Within HSE06//r2SCAN+rVV10, the reaction O(surface) + 2 HBr(g) → 2 Br(surface) + H2O(g) on initially unmodified, bare monoclinic HfO₂(1̄11) in which 5.3 O per square nanometre have each given way to 2 Br (1.31 nm² surface cell) (remark: not checked against measurements; a rebuilt layer, which a real surface needn't reach) is found to have an average reaction energy from zero to this coverage of -0.67 eV and an average reaction energy from 3.1 per nm² to this coverage of 0.34 eV. The reaction Cl(g) → Cl(surface) on initially unpassivated copper (100) surface with chlorine adsorbed to an areal density of 1.0 atoms/nm² (1.01 nm² surface cell) was studied in RPBE//r2SCAN+rVV10 (remark: r2SCAN+rVV10 missed its lab check), where its average reaction energy from zero to this coverage equals -2.93 eV. The reaction O(surface) + Cl2(g) → 2 Cl(surface) + 1/2 O2(g) on initially bare α-Al2O3(0001), after replacing 2.9 O per nm² by 2 Cl each (1.37 nm² cell) was studied in rev-vdW-DF2//r2SCAN+rVV10 (remark: not checked against measurements), where its average reaction energy from zero to this coverage equals -0.75 eV. The reaction NH2(surface) + 1/2 F2(g) → F(surface) + 1/2 N2(g) + H2(g) on rearranged NH₂/NH-terminated amorphous Si₃N₄ after replacement of 0.9 NH₂/nm² with F (1.16 nm² surface cell) was studied in HSE06//r2SCAN+rVV10 (remark: not checked against measurements; its edge-sharing tetrahedra may be unusually reactive; one patch of a glass that a learned potential made), where its average reaction energy from zero to this coverage equals -2.92 eV. The reaction 1/2 F2(g) → F(surface) on F-covered TiN(100) at a coverage of 16.8 F atoms/nm², starting from the clean surface (0.71 nm² surface cell) was studied in r2SCAN+rVV10 (remark: not checked against measurements; a rebuilt layer, which a real surface needn't reach; the slab may be too thin), where its average reaction energy from zero to this coverage equals -4.02 eV and its average reaction energy from 11.2 per nm² to this coverage equals -3.43 eV. Within RPBE//r2SCAN+rVV10, the reaction OH(surface) + 1/2 Cl2(g) → Cl(surface) + 1/2 O2(g) + 1/2 H2(g) on hydroxylated (111) face of MgO with chlorine in place of 1.1 of the original 13.1 bridge-bonded OH groups per square nanometer (0.92 nm² surface cell) (remark: not checked against measurements) is found to have an average reaction energy from zero to this coverage of 1.17 eV. Within rev-vdW-DF2//r2SCAN+rVV10, the reaction O(surface) + F2(g) → 2 F(surface) + 1/2 O2(g) on initially unmodified, bare monoclinic ZrO₂(1̄11) in which 0.8 O per square nanometre have each given way to 2 F (1.33 nm² surface cell) (remark: not checked against measurements) is found to have an average reaction energy from zero to this coverage of -5.36 eV. Within RPBE//r2SCAN+rVV10, the reaction 1/2 F2(g) → F(surface) on initially clean Si(100)-p(2×2) with buckled dimers after adsorption of 8.5 F atoms per nm² (1.18 nm² surface cell) (remark: r2SCAN+rVV10 missed its lab check on metals; a rebuilt layer, which a real surface needn't reach) is found to have an average reaction energy from zero to this coverage of -4.23 eV and an average reaction energy from 6.8 per nm² to this coverage of -3.62 eV. Within rev-vdW-DF2//r2SCAN+rVV10, the reaction 1/2 H2(g) → H(surface) on initially unpassivated iridium (100) surface with hydrogen adsorbed to an areal density of 0.9 atoms/nm² (1.18 nm² surface cell) (remark: r2SCAN+rVV10 missed its lab check) is found to have an average reaction energy from zero to this coverage of -0.63 eV. Within r2SCAN+rVV10, the reaction HCl(g) → HCl(surface, split or whole) on initially bare Si0.5Ge0.5(100), with buckled dimers (p(2×2)), after adsorbing 0.8 HCl per nm² (1.23 nm² cell) (remark: this method missed its lab check on metals; one random arrangement of the alloy) is found to have an average reaction energy from zero to this coverage of -2.45 eV. The reaction OH(surface) + 1/2 Cl2(g) → Cl(surface) + 1/2 O2(g) + 1/2 H2(g) on restructured amorphous SiO₂ bearing OH groups, of which 0.7 per nm² have been replaced with chlorine (1.45 nm² surface cell) was studied in HSE06//r2SCAN+rVV10 (remark: not checked against measurements; one patch of a glass that a learned potential made), where its average reaction energy from zero to this coverage equals 1.82 eV. Within r2SCAN+rVV10, the reaction Cl(g) → Cl(surface) on clean (100) surface of cubic TaN after uptake of 10.4 Cl atoms/nm² (0.77 nm² surface cell) (remark: not checked against measurements; a rebuilt layer, which a real surface needn't reach; r2SCAN+rVV10's magnetism here may be an artefact; the slab may be too thin; the starting surface has a lower form) is found to have an average reaction energy from zero to this coverage of -3.93 eV. Within RPBE//r2SCAN+rVV10, the reaction 1/2 Br2(g) → Br(surface) on initially unpassivated aluminum (111) surface with bromine adsorbed to an areal density of 4.8 atoms/nm² (0.83 nm² surface cell) (remark: r2SCAN+rVV10 missed its lab check; a rebuilt layer, which a real surface needn't reach) is found to have an average reaction energy from zero to this coverage of -1.45 eV and an average reaction energy from 3.6 per nm² to this coverage of -1.53 eV. Within RPBE//r2SCAN+rVV10, the reaction NH2(surface) + HCl(g) → Cl(surface) + NH3(g) on AlN(0001) with 75% of the surface Al atoms terminated by NH₂ and 25% by NH₃, after replacement of 1.0 NH₂/nm² with Cl (1.00 nm² surface cell) (remark: not checked against measurements; the polar slab has an unscreened field) is found to have an average reaction energy from zero to this coverage of -1.06 eV. The reaction OH(surface) + 1/2 F2(g) → F(surface) + 1/2 O2(g) + 1/2 H2(g) on hydroxylated β-Ga₂O₃(010) slab with initial terminal and bridging OH densities of 5.8 and 5.8 nm⁻², respectively, and F in place of 5.8 OH per nm² (1.37 nm² surface cell) was studied in rev-vdW-DF2//r2SCAN+rVV10 (remark: not checked against measurements), where its average reaction energy from zero to this coverage equals -0.55 eV. Within rev-vdW-DF2//r2SCAN+rVV10, the reaction HF(g) → F(surface) + 1/2 H2(g) on Mo(110), with half a layer of O in threefold hollows (2×1), after adsorbing 3.6 F per nm² (1.12 nm² cell) (remark: r2SCAN+rVV10 missed its lab check) is found to have an average reaction energy from zero to this coverage of -1.08 eV. The reaction O(surface) + 2 HCl(g) → 2 Cl(surface) + H2O(g) on bare anatase TiO₂(101) after chlorine-for-oxygen substitution (0.9 O nm⁻² replaced, Cl:O exchange ratio 2:1) (1.16 nm² surface cell) was studied in r2SCAN+rVV10 (remark: not checked against measurements), where its average reaction energy from zero to this coverage equals -1.03 eV. The reaction 1/2 Cl2(g) → Cl(surface) on initially clean Ge(100)-p(2×2) with buckled dimers after adsorption of 4.7 Cl atoms per nm² (1.28 nm² surface cell) was studied in rev-vdW-DF2//r2SCAN+rVV10 (remark: r2SCAN+rVV10 missed its lab check on metals), where its average reaction energy from zero to this coverage equals -1.98 eV and its average reaction energy from 3.1 per nm² to this coverage equals -1.94 eV. Within RPA@PBEsol//r2SCAN+rVV10, the reaction HCl(g) → HCl(surface, split or whole) on wurtzite ZnO(0001), hydroxylated (5.6 bridging OH nm⁻²), after HCl uptake of 0.9 nm⁻² (1.08 nm² surface cell) (remark: not checked against measurements; a rebuilt layer, which a real surface needn't reach; the polar slab has an unscreened field) is found to have an average reaction energy from zero to this coverage of -2.18 eV. The reaction HCl(g) → HCl(surface, split or whole) on initially bare a-InGaZnO₄ with 7.7 HCl adsorbed per nm² (1.16 nm² surface cell) was studied in r2SCAN+rVV10 (remark: not checked against measurements; a rebuilt layer, which a real surface needn't reach; one patch of a glass that a learned potential made), where its average reaction energy from zero to this coverage equals -1.76 eV and its average reaction energy from 6.0 per nm² to this coverage equals -1.08 eV. The reaction HF(g) → HF(surface, split or whole) on fluorinated bixbyite In2O3(111), with 3.4 bridging F per nm², after adsorbing 0.6 HF per nm² (1.78 nm² cell) was studied in HSE06//r2SCAN+rVV10 (remark: not checked against measurements), where its average reaction energy from zero to this coverage equals -0.99 eV. The reaction 1/2 F2(g) → F(surface) on initially bare W(110), after adsorbing 21.2 F per nm² (0.85 nm² cell) was studied in r2SCAN+rVV10 (remark: this method missed its lab check; a rebuilt layer, which a real surface needn't reach), where its average reaction energy from zero to this coverage equals -3.89 eV and its average reaction energy from 14.2 per nm² to this coverage equals -3.35 eV. Within r2SCAN+rVV10, the reaction 1/2 F2(g) → F(surface) on F-covered RuAl(110) at a coverage of 16.0 F atoms/nm², starting from the clean surface (1.00 nm² surface cell) (remark: this method missed its lab check; a rebuilt layer, which a real surface needn't reach; r2SCAN+rVV10's magnetism here may be an artefact) is found to have an average reaction energy from zero to this coverage of -4.28 eV and an average reaction energy from 12.0 per nm² to this coverage of -4.16 eV. Within RPBE//r2SCAN+rVV10, the reaction 1/2 H2(g) → H(surface) on initially bare CoSi2(111), ending in a Si-Co-Si trilayer, after adsorbing 24.6 H per nm² (1.10 nm² surface cell) (remark: not checked against measurements; a rebuilt layer, which a real surface needn't reach) is found to have an average reaction energy from zero to this coverage of 0.07 eV and an average reaction energy from 16.4 per nm² to this coverage of 0.45 eV. Within rev-vdW-DF2//r2SCAN+rVV10, the reaction 1/2 N2(g) → N(surface) on initially bare Ru(0001), after adsorbing 4.0 N per nm² (0.76 nm² cell) (remark: r2SCAN+rVV10 missed its lab check) is found to have an average reaction energy from zero to this coverage of -1.10 eV and an average reaction energy from 1.3 per nm² to this coverage of -1.02 eV. The reaction S(surface) + O2(g) → 2 O(surface) + 1/2 S2(g) on MoS₂ monolayer after replacement of 8.6 S/nm² with 2 O per S (1.40 nm² surface cell) was studied in r2SCAN+rVV10 (remark: not checked against measurements; a rebuilt layer, which a real surface needn't reach), where its average reaction energy from zero to this coverage equals -1.73 eV.